First-principles data

r2SCAN+rVV10 run on amorphous Al91Hf9 oxide (remark: a learned potential made the glass) finished: density = 3.894 g/cm^3, Young's modulus = 152.685 GPa, average number of nearest neighbors per cation = 4.726, average bond length = 1.845 Å, ΔE_f = -3.265 eV atom⁻¹
r2SCAN with HSE06's shift run on a-GeSbSeS (atomic ratio Ge:Sb:Se:S = 41:7:28:24) (remark: a learned potential made the glass) finished: n at 1550 nm = 3.242
r2SCAN+rVV10 run on a-GeTeS (atomic ratio Ge:Te:S = 8:9:83) (remark: a learned potential made the glass; this method failed its lab check; its conductivities tend to be low) finished: Allen–Feldman (AF) thermal conductivity at T = 300 K = 0.153 W/m·K, thermal diffusivity D at T = 300 K = 0.115 mm²/s
r2SCAN with HSE06's shift run on a-La–Al–O–N (23.3 at.% La, 19.9 at.% Al, 40.9 at.% O and 15.9 at.% N) (remark: a learned potential made the glass) finished: theoretical Tauc band gap = 3.662 eV, n at 633 nm = 2.101